Q: What does r²SCAN + T-matrix and Boltzmann transport give for Be on In's site in bixbyite In2O3 (Ia-3) (C2-symmetric In site, charge +3, Be relaxed off the site, no free-carrier scattering, 1e20 defects/cm³) (remark: this method missed its lab check on dopants that give free carriers)?
A: The average inverse relaxation time for phonon-defect scattering at 0.5 THz (mass term only) is 0.013 ns⁻¹, the average inverse relaxation time for phonon-defect scattering at 1 THz (mass term only) is 0.19 ns⁻¹, the average inverse relaxation time for phonon-defect scattering at 1.5 THz (mass term only) is 0.88 ns⁻¹, the average inverse relaxation time for phonon-defect scattering at 2 THz (mass term only) is 2.5 ns⁻¹, the average inverse relaxation time for phonon-defect scattering at 3 THz (mass term only) is 11 ns⁻¹ and the average inverse relaxation time for phonon-defect scattering at 4 THz (mass term only) is 35 ns⁻¹.

Q: What does HSE06 (partly with r²SCAN force constants) + T-matrix and Boltzmann transport give for a Mo substitutional on In (MoIn) in wurtzite InN (P63mc) (charge +3, no free-carrier scattering, 1e20 defects/cm³) (remark: the same calculation in r2SCAN missed its lab check on dopants that give free carriers; the change in the bonds probably reaches beyond the atoms calculated; from a small supercell, whose images affect the defect strongly)?
A: The average inverse relaxation time for phonon-defect scattering at 0.5 THz (mass term only) is 0.00048 ns⁻¹, the average inverse relaxation time for phonon-defect scattering at 1 THz (mass term only) is 0.0079 ns⁻¹, the average inverse relaxation time for phonon-defect scattering at 1.5 THz (mass term only) is 0.043 ns⁻¹, the average inverse relaxation time for phonon-defect scattering at 2 THz (mass term only) is 0.15 ns⁻¹, the average inverse relaxation time for phonon-defect scattering at 3 THz (mass term only) is 2.0 ns⁻¹ and the average inverse relaxation time for phonon-defect scattering at 4 THz (mass term only) is 3.7 ns⁻¹.

Task: estimate the r²SCAN + T-matrix and Boltzmann transport result for a Mg substitutional on Sn (MgSn) in tetragonal rutile SnO2 (charge -1, 1 unpaired electron, no free-carrier scattering, 1e20 defects/cm³) (remark: this method missed its lab check on dopants that give free carriers; leaves out scattering by the defect's spin or reorientation; the change in the bonds probably reaches beyond the atoms calculated; sensitive to a small gap between the defect's levels).
Answer: average inverse relaxation time for phonon-defect scattering at 1.5 THz (mass term only) 0.45 ns⁻¹, average inverse relaxation time for phonon-defect scattering at 2 THz (mass term only) 1.4 ns⁻¹, average inverse relaxation time for phonon-defect scattering at 3 THz (mass term only) 7.8 ns⁻¹, average inverse relaxation time for phonon-defect scattering at 4 THz (mass term only) 28 ns⁻¹, average inverse relaxation time for phonon-defect scattering at 6 THz (mass term only) 60 ns⁻¹ and average inverse relaxation time for phonon-defect scattering at 8 THz (mass term only) 39 ns⁻¹

Task: estimate the HSE06 (partly with r²SCAN force constants) + T-matrix and Boltzmann transport result for a Ba substitutional on In (BaIn) in rhombohedral Ga1 In1 O4 Zn1 (R3m) (ordered model, charge -1, no free-carrier scattering, 1e20 defects/cm³) (remark: the same calculation in r2SCAN missed its lab check on dopants that give free carriers; the real, disordered material conducts heat much less well).
Answer: average inverse relaxation time for phonon-defect scattering at 0.5 THz (mass term only) 0.00058 ns⁻¹, average inverse relaxation time for phonon-defect scattering at 1 THz (mass term only) 0.0098 ns⁻¹, average inverse relaxation time for phonon-defect scattering at 1.5 THz (mass term only) 0.059 ns⁻¹, average inverse relaxation time for phonon-defect scattering at 2 THz (mass term only) 0.22 ns⁻¹, average inverse relaxation time for phonon-defect scattering at 3 THz (mass term only) 8.5 ns⁻¹ and average inverse relaxation time for phonon-defect scattering at 4 THz (mass term only) 4.7 ns⁻¹

Q: What does HSE06 (partly with r²SCAN force constants) + T-matrix and Boltzmann transport give for Cu on Zn's site in wurtzite ZnO (P63mc) (charge +1, 2 unpaired electrons, no free-carrier scattering, 1e20 defects/cm³) (remark: the same calculation in r2SCAN missed its lab check on dopants that give free carriers; leaves out scattering by the defect's spin or reorientation; the change in the bonds probably reaches beyond the atoms calculated; from a small supercell, whose images affect the defect strongly; the longest shear waves are probably too slow)?
A: The average inverse relaxation time for phonon-defect scattering at 0.5 THz (mass term only) is 8.6e-06 ns⁻¹ and the average inverse relaxation time for phonon-defect scattering at 1 THz (mass term only) is 0.00013 ns⁻¹.

Task: estimate the r²SCAN + T-matrix and Boltzmann transport result for a Re substitutional on C (ReC) in 3C-SiC (F-43m) (charge +1, 2 unpaired electrons, Re relaxed off the site, no free-carrier scattering, 1e20 defects/cm³) (remark: this method missed its lab check on dopants that give free carriers; leaves out scattering by the defect's spin or reorientation).
Answer: average inverse relaxation time for phonon-defect scattering at 2 THz (mass term only) 4.1 ns⁻¹, average inverse relaxation time for phonon-defect scattering at 3 THz (mass term only) 53 ns⁻¹, average inverse relaxation time for phonon-defect scattering at 4 THz (mass term only) 760 ns⁻¹, average inverse relaxation time for phonon-defect scattering at 6 THz (mass term only) 140 ns⁻¹, average inverse relaxation time for phonon-defect scattering at 8 THz (mass term only) 66 ns⁻¹ and average inverse relaxation time for phonon-defect scattering at 12 THz (mass term only) 78 ns⁻¹

Q: What does r²SCAN + T-matrix and Boltzmann transport give for a substitutional Se atom (SeSi) in diamond cubic Si (neutral, 1e20 defects/cm³) (remark: this method missed its lab check; rough, as its electronic state depends on the k-points; sensitive to a small gap between the defect's levels)?
A: The average inverse relaxation time for phonon-defect scattering at 1 THz (mass term only) is 0.095 ns⁻¹, the average inverse relaxation time for phonon-defect scattering at 1.5 THz (mass term only) is 0.58 ns⁻¹, the average inverse relaxation time for phonon-defect scattering at 2 THz (mass term only) is 2.5 ns⁻¹, the average inverse relaxation time for phonon-defect scattering at 3 THz (mass term only) is 56 ns⁻¹, the average inverse relaxation time for phonon-defect scattering at 4 THz (mass term only) is 89 ns⁻¹ and the average inverse relaxation time for phonon-defect scattering at 6 THz (mass term only) is 43 ns⁻¹.